Relaxed structures from a DFT study of amorphous Co65Ta35; melt-quenched, begun with parallel moments

They can include metastable forms, forms that only their symmetry keeps from distorting, and reference structures, such as a clean host or a free molecule. Many lattices were held, and may come from another functional. Learned potentials proposed many of the starting structures, and made any amorphous part.

A cell of the glass (91 Co and 49 Ta atoms, net moment 5 μB), relaxed in PBEsol with its volume free:
140
Lattice="12.0948 0 0 0 12.0948 0 0 0 12.0948" pbc="T T T"
Ta 1.625 1.587 0.089
Co 11.543 5.625 0.097
Co 9.267 1.615 0.19
Co 7.278 3.107 0.163
Co 5.892 8.896 0.204
Co 9.607 3.953 0.26
Co 1.227 4.035 0.391
Ta 8.976 8.951 0.407
Co 5.81 11.483 0.449
Ta 4.66 1.631 0.474
Co 9.305 6.337 0.508
Co 3.305 8.273 0.466
Ta 3.201 11.136 0.495
Co 8.55 11.37 0.479
Co 11.088 10.396 0.639
Co 1.208 9.464 0.878
Co 11.266 7.994 0.981
Co 11.378 2.287 1.112
Ta 1.478 6.282 1.483
Ta 5.069 6.746 1.463
Ta 3.582 4.209 1.624
Co 0.58 0.07 1.8
Ta 7.25 1.181 1.78
Co 5.823 3.433 1.789
Co 7.409 7.641 1.878
Co 4.626 9.748 1.931
Ta 7.799 4.956 1.978
Ta 10.164 0.203 2.159
Co 2.927 1.045 2.264
Ta 10.983 4.591 2.301
Ta 6.99 10.164 2.339
Co 9.26 2.826 2.352
Ta 1.292 2.833 2.538
Co 9.59 9.796 2.586
Co 4.96 11.944 2.648
Ta 9.685 7.259 2.843
Ta 2.757 8.411 2.85
Ta 12.026 9.957 2.934
Co 2.505 10.824 2.891
Co 0.341 7.616 3.097
Co 3.739 6.265 3.45
Co 5.581 8.043 3.438
Co 11.482 1.685 3.615
Ta 4.727 2.353 3.653
Co 7.281 2.902 3.732
Co 5.445 4.828 3.671
Co 8.833 1.111 3.914
Co 7.308 6.389 3.937
Co 2.94 4.168 4.081
Co 9.191 4.821 4.143
Co 7.993 8.678 4.231
Co 8.512 10.962 4.217
Co 0.326 3.983 4.332
Ta 6.575 0.285 4.403
Co 11.212 6.188 4.385
Ta 4.507 10.078 4.468
Ta 1.121 12.066 4.519
Co 3.599 0.302 4.653
Co 2.062 2.131 4.693
Co 10.851 8.664 4.699
Ta 1.618 6.272 4.818
Co 1.361 9.112 4.837
Ta 9.776 2.757 5.259
Co 3.638 7.76 5.253
Ta 10.543 11.877 5.424
Ta 6.954 4.407 5.549
Ta 6.058 7.686 5.723
Ta 9.225 6.907 5.758
Co 12.088 2.205 5.901
Co 4.058 2.685 6.009
Co 9.332 9.807 5.998
Co 6.876 10.232 6.006
Co 6.324 2.006 6.21
Co 1.817 3.893 6.2
Ta 4.001 5.273 6.188
Co 8.324 0.326 6.319
Ta 11.516 4.916 6.381
Co 12.042 7.448 6.421
Co 2.417 10.766 6.416
Co 12.009 10.054 6.467
Ta 5.023 11.917 6.606
Co 9.044 4.801 6.792
Co 4.64 9.41 6.826
Ta 2.388 1.139 6.992
Co 0.232 0.147 7.116
Ta 2.174 8.305 7.102
Co 8.021 8.333 7.225
Co 8.37 2.551 7.255
Co 6.644 6.043 7.296
Co 5.381 3.927 7.634
Co 1.609 5.84 7.617
Co 4.321 6.964 7.858
Ta 10.587 8.8 8.026
Ta 10.207 1.242 8.105
Ta 8.493 10.716 8.092
Co 4.752 1.729 8.163
Ta 0.478 2.983 8.163
Co 3.025 3.355 8.177
Co 11.049 6.208 8.338
Co 10.258 3.78 8.464
Co 7.479 4.109 8.548
Co 3.702 11.474 8.534
Ta 7.027 0.958 8.626
Co 5.926 10.658 8.556
Ta 6.239 8.279 8.714
Ta 8.613 6.289 8.816
Ta 1.336 10.715 8.794
Co 10.977 11.17 8.842
Co 0.485 7.907 8.945
Co 3.732 9.196 8.877
Co 3.634 5.095 9.421
Co 0.568 0.994 9.538
Co 5.949 5.728 9.497
Co 2.548 7.197 9.467
Co 8.469 8.524 9.73
Ta 3.057 1.216 9.904
Ta 0.812 5.492 10.026
Co 9.001 0.251 10.088
Ta 8.684 2.767 10.147
Ta 5.656 3.142 10.138
Co 1.7 3.311 10.184
Co 5.193 0.232 10.251
Co 10.098 5.133 10.386
Co 12.038 9.548 10.638
Co 9.801 10.139 10.571
Ta 4.478 7.332 10.672
Ta 10.697 7.471 10.675
Co 2.31 9.322 10.663
Ta 7.145 10.543 10.695
Co 4.622 10.094 10.76
Ta 11.433 3.054 10.866
Co 7.775 4.912 10.893
Ta 11.093 0.224 11.337
Co 7.106 0.993 11.26
Co 1.216 11.385 11.347
Co 3.557 3.48 11.373
Ta 7.201 7.071 11.409
Co 1.087 7.511 11.427
Co 2.967 5.802 11.746
Co 5.436 5.006 11.896

A cell of the glass (91 Co and 49 Ta atoms, net moment 12.3 μB), relaxed in PBEsol with its volume free:
140
Lattice="12.0959 0 0 0 12.0959 0 0 0 12.0959" pbc="T T T"
Co 9.121 3.904 0.153
Co 9.087 11.39 0.235
Co 5.187 0.251 0.285
Ta 11.319 5.398 0.304
Co 1.752 5.725 0.414
Co 5.673 6.34 0.504
Co 2.779 2.007 0.587
Co 10.827 9.629 0.629
Co 10.014 1.402 0.697
Co 3.679 4.417 0.688
Ta 8.441 6.688 0.701
Co 0.912 10.54 0.756
Ta 6.635 4.143 0.937
Co 3.444 7.589 0.885
Ta 0.77 7.884 0.863
Ta 0.434 1.161 1.241
Co 4.634 9.826 1.323
Ta 6.805 11.026 1.36
Co 11.233 3.35 1.524
Ta 3.063 11.848 1.513
Co 10.753 7.4 1.873
Co 6.934 8.472 1.93
Co 6.634 1.596 1.995
Co 10.884 11.544 1.967
Ta 1.532 3.715 2.089
Ta 4.516 2.428 2.331
Ta 9.091 9.657 2.279
Co 8.654 0.254 2.367
Ta 8.697 2.918 2.431
Co 4.899 5.081 2.509
Co 9.663 5.289 2.479
Co 4.97 7.475 2.555
Ta 2.567 9.241 2.632
Co 0.192 5.673 2.696
Co 7.031 5.999 2.759
Ta 2.744 6.152 2.985
Co 5.169 11.957 2.996
Co 10.572 1.558 3.058
Co 8.817 7.438 3.113
Co 1.105 11.41 3.053
Co 2.372 1.685 3.172
Ta 11.763 9.373 3.248
Ta 5.284 9.549 3.815
Co 6.24 3.704 3.882
Co 7.476 10.721 3.863
Co 1.145 7.524 4.012
Co 3.613 3.786 4.056
Ta 11.043 3.858 4.066
Co 10.81 6.787 4.2
Ta 0.329 1.126 4.478
Ta 7.29 1.106 4.531
Ta 9.8 11.674 4.494
Ta 3.131 11.759 4.502
Co 1.388 3.856 4.606
Co 3.506 8.051 4.558
Co 7.142 8.174 4.557
Co 8.425 3.584 4.726
Co 4.849 1.669 4.777
Ta 5.363 6.391 4.764
Ta 8.588 5.913 4.977
Co 1.766 9.777 4.979
Ta 9.512 8.795 5.214
Co 11.833 10.663 5.429
Co 5.404 11.391 5.415
Co 2.466 1.895 5.543
Co 10.066 2.057 5.49
Co 2.905 5.827 5.527
Ta 0.367 5.719 5.812
Co 11.945 8.226 5.857
Co 6.718 4.913 6.158
Ta 4.448 3.837 6.267
Co 5.289 8.838 6.251
Ta 7.392 10.399 6.371
Co 10.258 4.282 6.477
Ta 2.309 8.068 6.642
Co 3.523 10.317 6.617
Co 11.217 0.487 6.663
Co 6.433 0.972 6.81
Ta 0.313 2.82 6.776
Co 9.897 10.662 6.798
Co 8.801 0.59 6.908
Ta 7.939 2.905 6.959
Ta 1.433 11.819 6.984
Ta 4.086 0.684 7.083
Ta 7.132 7.466 7.114
Co 4.809 6.422 7.203
Ta 10.164 6.911 7.201
Co 1.795 4.797 7.519
Co 2.809 2.752 7.762
Ta 11.795 9.427 7.906
Co 8.566 5.291 8.016
Co 8.953 8.907 7.978
Co 10.209 2.238 8.098
Co 0.616 6.893 8.107
Co 5.629 11 8.112
Co 5.327 2.605 8.207
Co 2.925 6.715 8.507
Ta 6.291 4.905 8.603
Co 8.281 11.165 8.555
Co 0.195 1.137 8.71
Co 3.866 4.659 8.694
Ta 11.431 4.807 8.718
Ta 4.465 8.737 8.701
Co 10.695 11.671 8.725
Co 3.188 10.868 8.936
Co 7.398 1.219 8.968
Co 2.573 1.049 9.112
Co 1.028 3.119 9.319
Co 1.867 8.681 9.284
Co 6.883 9.179 9.318
Co 10.835 7.743 9.36
Ta 8.722 3.393 9.722
Co 5.769 6.881 9.801
Ta 5.03 0.778 9.877
Co 1.658 5.226 9.889
Ta 8.368 7.313 9.869
Ta 0.923 11.206 9.9
Co 6.444 3.008 10.229
Ta 9.879 9.979 10.244
Co 9.405 0.747 10.296
Co 9.916 5.496 10.442
Ta 3.281 3.113 10.491
Co 0.351 6.843 10.643
Co 4.931 10.471 10.601
Ta 7.24 11.189 10.636
Ta 3.448 6.573 10.84
Ta 11.119 2.523 10.883
Co 5.128 4.761 10.949
Co 7.45 5.302 10.947
Co 0.115 9.176 10.87
Co 1.174 1.349 10.962
Co 3.034 12.012 11.189
Ta 2.82 9.502 11.501
Co 10.334 7.688 11.585
Co 11.302 11.793 11.571
Co 1.047 3.62 11.748
Ta 5.865 8.51 11.662
Ta 7.68 1.596 11.918
Co 8.206 9.113 11.891
Co 5.13 2.491 12.031

A cell of the glass (91 Co and 49 Ta atoms, net moment 7.5 μB), relaxed in PBEsol with its volume free:
140
Lattice="12.0879 0 0 0 12.0879 0 0 0 12.0879" pbc="T T T"
Co 9.116 3.902 0.153
Co 9.082 11.384 0.234
Co 5.184 0.25 0.286
Ta 11.313 5.395 0.303
Co 1.75 5.724 0.415
Co 5.669 6.335 0.504
Co 2.777 2.002 0.588
Co 10.821 9.623 0.63
Co 10.008 1.4 0.697
Co 3.666 4.407 0.678
Ta 8.436 6.682 0.699
Co 0.912 10.533 0.757
Ta 6.625 4.14 0.939
Co 3.442 7.586 0.883
Ta 0.77 7.88 0.863
Ta 0.435 1.16 1.239
Co 4.632 9.821 1.32
Ta 6.801 11.018 1.359
Co 11.225 3.348 1.523
Ta 3.061 11.841 1.512
Co 10.745 7.396 1.872
Co 6.93 8.464 1.928
Co 6.63 1.593 1.993
Co 10.877 11.535 1.966
Ta 1.534 3.711 2.086
Ta 4.516 2.438 2.328
Ta 9.085 9.648 2.277
Co 8.65 0.254 2.365
Ta 8.688 2.919 2.43
Co 4.897 5.082 2.513
Co 9.657 5.285 2.476
Co 4.964 7.472 2.55
Ta 2.566 9.234 2.631
Co 0.192 5.669 2.695
Co 7.023 5.989 2.758
Ta 2.748 6.143 2.979
Co 5.166 11.948 2.994
Co 10.564 1.558 3.056
Co 8.809 7.431 3.11
Co 1.105 11.402 3.052
Co 2.371 1.682 3.171
Ta 11.755 9.368 3.246
Ta 5.282 9.54 3.81
Co 6.241 3.699 3.882
Co 7.471 10.714 3.86
Co 1.145 7.519 4.008
Co 3.61 3.782 4.053
Ta 11.034 3.856 4.064
Co 10.803 6.785 4.196
Ta 0.328 1.127 4.473
Ta 7.283 1.109 4.527
Ta 3.129 11.75 4.499
Ta 9.793 11.666 4.491
Co 1.386 3.853 4.604
Co 3.504 8.045 4.553
Co 7.138 8.168 4.554
Co 8.416 3.581 4.725
Co 4.843 1.668 4.773
Ta 5.358 6.381 4.756
Ta 8.582 5.908 4.976
Co 1.765 9.768 4.978
Ta 9.505 8.789 5.21
Co 11.828 10.659 5.424
Co 5.4 11.382 5.412
Co 2.464 1.892 5.539
Co 10.058 2.056 5.487
Co 2.902 5.821 5.522
Ta 0.365 5.717 5.808
Co 11.936 8.222 5.853
Co 6.714 4.907 6.152
Co 5.283 8.831 6.246
Ta 4.444 3.833 6.261
Ta 7.387 10.392 6.367
Co 10.248 4.279 6.474
Ta 2.309 8.058 6.636
Co 3.519 10.31 6.615
Co 11.209 0.488 6.66
Co 6.429 0.972 6.806
Ta 0.311 2.821 6.77
Co 9.892 10.655 6.794
Co 8.794 0.588 6.902
Ta 7.932 2.903 6.956
Ta 1.433 11.819 6.979
Ta 4.085 0.683 7.078
Ta 7.125 7.46 7.109
Co 4.803 6.418 7.199
Ta 10.157 6.907 7.198
Co 1.793 4.796 7.514
Co 2.8 2.749 7.754
Ta 11.791 9.423 7.901
Co 8.558 5.288 8.012
Co 8.946 8.901 7.972
Co 10.2 2.234 8.095
Co 0.615 6.89 8.103
Co 5.627 10.992 8.108
Co 5.319 2.603 8.202
Co 2.922 6.71 8.504
Co 8.278 11.157 8.549
Ta 6.283 4.901 8.596
Co 0.197 1.139 8.703
Co 3.861 4.652 8.686
Ta 11.424 4.804 8.712
Ta 4.463 8.731 8.696
Co 10.69 11.666 8.72
Co 3.186 10.861 8.931
Co 7.393 1.216 8.961
Co 2.576 1.049 9.107
Co 1.029 3.12 9.311
Co 1.865 8.679 9.275
Co 6.879 9.173 9.311
Co 10.83 7.74 9.353
Ta 8.716 3.391 9.716
Co 5.765 6.876 9.794
Ta 5.028 0.776 9.872
Co 1.657 5.224 9.885
Ta 8.364 7.308 9.863
Ta 0.922 11.202 9.894
Co 6.439 3.005 10.221
Ta 9.875 9.974 10.237
Co 9.399 0.747 10.29
Co 9.91 5.493 10.436
Ta 3.278 3.113 10.49
Co 0.353 6.841 10.637
Co 4.929 10.464 10.596
Ta 7.236 11.181 10.629
Ta 3.447 6.564 10.835
Ta 11.115 2.522 10.875
Co 5.127 4.759 10.943
Co 7.445 5.299 10.936
Co 0.117 9.172 10.863
Co 1.172 1.348 10.952
Co 3.034 12.004 11.183
Ta 2.818 9.495 11.492
Co 10.329 7.684 11.577
Co 11.296 11.785 11.563
Co 1.047 3.621 11.745
Ta 5.863 8.502 11.656
Ta 7.675 1.594 11.912
Co 8.202 9.106 11.883
Co 5.128 2.487 12.021

A cell of the glass (91 Co and 49 Ta atoms, net moment 6 μB), relaxed in PBEsol with its volume free:
140
Lattice="12.0804 0 0 0 12.0804 0 0 0 12.0804" pbc="T T T"
Co 1.7 6.957 0.126
Ta 6.093 1.567 0.242
Ta 9.211 10.291 0.182
Ta 3.445 5.09 0.335
Ta 4.149 8.564 0.343
Co 3.702 2.618 0.369
Co 8.034 6.309 0.356
Co 2.306 10.512 0.418
Co 4.857 11.34 0.536
Ta 0.193 11.864 0.676
Ta 1.202 2.768 0.805
Ta 11.233 6.843 1.034
Co 7.469 11.847 1.11
Co 7.24 4.196 1.373
Co 9.123 8.109 1.389
Co 9.87 0.104 1.52
Co 2.609 0.562 1.572
Co 11.14 4.134 1.68
Ta 6.674 9.506 1.68
Co 11.432 1.732 1.846
Co 11.17 9.614 1.768
Ta 8.995 2.55 1.887
Co 5.145 3.659 1.9
Ta 1.299 8.547 1.925
Ta 5.847 6.342 2.028
Co 4.597 1.403 2.128
Co 3.316 7.183 2.219
Ta 1.51 5.454 2.4
Ta 8.936 5.616 2.391
Ta 3.771 10.371 2.452
Co 2.811 3.149 2.65
Co 8.938 10.033 2.736
Co 1.332 10.829 2.706
Co 6.755 1.907 2.789
Co 5.924 11.652 2.92
Co 1.226 1.103 3.217
Co 11.303 5.762 3.328
Co 7.642 7.808 3.271
Co 5.126 8.408 3.276
Co 4.044 5.023 3.388
Ta 8.374 0.131 3.579
Ta 11.251 11.412 3.581
Ta 10.208 8.019 3.793
Co 3.68 0.287 3.894
Co 10.378 1.557 3.919
Ta 0.128 3.228 3.873
Co 9.785 3.902 3.968
Ta 6.976 4.125 4.049
Co 4.845 2.812 4.073
Co 2.557 8.952 4.088
Co 0.158 9.262 4.337
Co 6.015 6.393 4.382
Co 0.964 7.009 4.362
Ta 7.086 9.903 4.557
Co 1.899 4.62 4.704
Co 8.782 6.112 4.683
Co 4.592 10.319 4.738
Ta 3.506 6.96 4.806
Ta 2.647 2.149 4.962
Co 8.344 2.141 4.973
Ta 5.907 0.809 5.082
Co 9.71 10.108 5.082
Ta 1.927 11.12 5.148
Co 0.301 1.143 5.435
Ta 11.234 5.651 5.742
Co 7.929 7.947 5.666
Co 5.43 8.259 5.757
Co 10.592 2.787 5.937
Ta 4.219 4.454 5.962
Co 8.685 4.286 6.054
Ta 10.168 0.292 6.151
Co 11.841 10.548 6.237
Co 6.44 3.109 6.273
Co 7.891 11.905 6.303
Co 10.86 8.227 6.352
Co 3.421 9.353 6.493
Co 4.083 11.836 6.469
Co 1.884 5.856 6.626
Ta 6.799 5.925 6.605
Co 6.099 10.477 6.558
Ta 1.239 8.212 6.658
Co 2.165 0.927 6.908
Ta 0.661 3.46 6.907
Co 4.179 2.199 7.061
Co 9.294 6.457 7.211
Ta 8.786 9.485 7.277
Ta 8.491 2.306 7.53
Co 0.11 0.361 7.666
Ta 4.076 6.957 7.695
Co 10.4 4.217 7.814
Co 6.551 8.399 7.762
Ta 6.082 0.888 7.935
Co 5.407 4.143 8.129
Co 11.792 6.316 8.063
Ta 1.989 10.761 8.115
Co 2.845 4.112 8.154
Co 7.916 4.651 8.321
Ta 4.836 10.222 8.428
Co 9.329 11.913 8.453
Ta 11.233 10.316 8.628
Co 7.214 10.846 8.697
Co 3.679 0.411 8.75
Co 5.99 6.2 8.95
Co 10.362 8.008 8.853
Co 2.96 8.624 8.889
Ta 10.854 1.653 9.015
Ta 1.754 1.926 8.98
Co 0.628 8.443 9.123
Ta 1.809 6.095 9.396
Ta 7.99 7.441 9.411
Co 9.816 5.711 9.516
Co 6.896 2.634 9.644
Co 9.306 3.279 9.785
Ta 11.895 4.115 9.84
Ta 4.437 2.661 9.852
Co 4.104 5.044 9.921
Co 5.389 8.423 9.929
Co 9.041 9.89 9.948
Co 5.526 0.349 10.239
Co 1.038 11.103 10.319
Co 7.582 4.909 10.523
Co 3.705 10.442 10.509
Ta 8.385 0.719 10.582
Co 2.194 3.609 10.639
Co 11.748 6.681 10.568
Co 3.596 7.121 10.629
Co 10.698 11.714 10.745
Co 0.458 1.433 10.895
Co 2.012 8.861 10.966
Ta 6.473 10.418 11.002
Co 9.677 7.623 11.204
Ta 2.948 0.584 11.287
Ta 5.883 6.428 11.329
Ta 11.734 9.184 11.371
Co 5.708 3.95 11.574
Co 10.364 2.106 11.745
Co 8.016 2.951 11.687
Co 7.425 8.392 11.685
Ta 9.819 4.732 11.791
Co 0.566 4.966 12.038

A cell of the glass (91 Co and 49 Ta atoms, net moment 4.8 μB), relaxed in PBEsol with its volume free:
140
Lattice="12.0764 0 0 0 12.0764 0 0 0 12.0764" pbc="T T T"
Co 1.699 6.994 0.129
Ta 6.1 1.559 0.227
Ta 9.228 10.277 0.179
Ta 3.44 5.105 0.332
Co 8.054 6.303 0.349
Ta 4.124 8.56 0.34
Co 3.697 2.631 0.359
Co 2.269 10.499 0.406
Co 4.861 11.322 0.515
Ta 0.193 11.891 0.68
Ta 1.206 2.784 0.803
Ta 11.229 6.854 1.029
Co 7.477 11.831 1.097
Co 7.235 4.204 1.376
Co 9.112 8.104 1.398
Co 9.868 0.122 1.503
Co 2.589 0.564 1.577
Co 11.148 4.156 1.691
Ta 6.669 9.494 1.666
Co 11.43 1.762 1.845
Co 11.169 9.61 1.774
Ta 8.995 2.564 1.893
Co 5.139 3.657 1.88
Ta 5.85 6.35 2.037
Ta 1.291 8.529 1.966
Co 4.598 1.393 2.092
Co 3.314 7.169 2.215
Ta 1.509 5.445 2.404
Ta 8.933 5.626 2.399
Ta 3.762 10.377 2.433
Co 2.8 3.125 2.663
Co 8.927 10.044 2.727
Co 1.323 10.828 2.704
Co 6.755 1.904 2.77
Co 5.922 11.645 2.898
Co 1.212 1.101 3.238
Co 11.298 5.779 3.331
Co 7.627 7.811 3.284
Co 5.111 8.414 3.276
Co 4.043 5.009 3.377
Ta 8.373 0.141 3.568
Ta 11.239 11.399 3.58
Ta 10.201 8.03 3.792
Co 3.664 0.302 3.872
Co 10.388 1.558 3.913
Ta 0.139 3.23 3.893
Co 4.841 2.801 4.031
Co 9.786 3.91 3.971
Ta 6.969 4.127 4.042
Co 2.575 8.951 4.088
Co 0.163 9.256 4.344
Co 5.982 6.384 4.389
Co 0.97 6.999 4.367
Ta 7.074 9.912 4.544
Co 1.916 4.608 4.708
Co 8.792 6.126 4.696
Co 4.587 10.335 4.726
Ta 3.502 6.943 4.796
Ta 2.66 2.133 4.997
Co 8.343 2.143 4.958
Ta 5.893 0.801 5.06
Co 9.694 10.109 5.082
Ta 1.928 11.109 5.147
Co 0.296 1.133 5.461
Ta 11.228 5.641 5.743
Co 7.913 7.957 5.676
Co 5.43 8.264 5.754
Co 10.581 2.79 5.938
Co 8.652 4.278 6.049
Ta 4.237 4.432 5.953
Ta 10.162 0.297 6.148
Co 6.406 3.057 6.239
Co 11.831 10.546 6.238
Co 7.883 11.908 6.297
Co 10.858 8.225 6.357
Co 3.429 9.361 6.487
Co 4.079 11.842 6.471
Co 1.89 5.845 6.624
Ta 6.794 5.925 6.604
Ta 1.246 8.203 6.644
Co 6.096 10.476 6.554
Co 2.142 0.892 6.927
Ta 0.656 3.456 6.916
Co 4.126 2.199 7.12
Co 9.291 6.451 7.212
Ta 8.778 9.487 7.279
Ta 8.469 2.309 7.525
Co 0.094 0.332 7.705
Ta 4.076 6.939 7.674
Co 10.381 4.214 7.814
Co 6.544 8.404 7.775
Ta 6.054 0.902 7.917
Co 2.866 4.134 8.139
Co 5.441 4.125 8.127
Co 11.793 6.297 8.063
Ta 1.991 10.729 8.122
Co 7.923 4.669 8.331
Ta 4.846 10.22 8.433
Co 9.359 11.902 8.446
Ta 11.237 10.279 8.627
Co 7.227 10.881 8.682
Co 3.664 0.39 8.767
Co 10.355 7.984 8.849
Co 2.975 8.601 8.864
Ta 10.846 1.67 9.006
Ta 1.761 1.935 8.977
Co 5.976 6.198 8.952
Co 0.632 8.405 9.101
Ta 1.818 6.076 9.413
Ta 7.988 7.414 9.406
Co 9.822 5.701 9.525
Co 6.899 2.624 9.654
Co 9.291 3.276 9.787
Ta 11.891 4.115 9.843
Ta 4.439 2.654 9.851
Co 4.117 5.031 9.916
Co 5.385 8.419 9.937
Co 9.042 9.879 9.939
Co 5.533 0.344 10.229
Co 1.039 11.146 10.309
Co 7.578 4.905 10.527
Co 3.7 10.443 10.502
Ta 8.391 0.712 10.575
Co 2.193 3.615 10.631
Co 11.749 6.687 10.565
Co 3.603 7.109 10.62
Co 10.699 11.709 10.738
Co 0.452 1.461 10.888
Co 2.02 8.866 10.916
Ta 6.489 10.406 10.982
Co 9.686 7.632 11.205
Ta 2.953 0.587 11.293
Ta 5.889 6.429 11.338
Ta 11.769 9.197 11.379
Co 5.707 3.95 11.571
Co 10.344 2.088 11.734
Co 8.014 2.954 11.693
Co 7.438 8.383 11.673
Ta 9.83 4.725 11.799
Co 0.584 4.986 12.034
